## Na2CO3 (space group Cc)
r2SCAN results
static relative permittivity: 6.5
measured: Na2CO3 (C2/m): static permittivity 8.75 (291 K, at 200 kHz)

## Ag3BrCl2 (space group P-3m1)
r2SCAN results
static relative permittivity: 11.6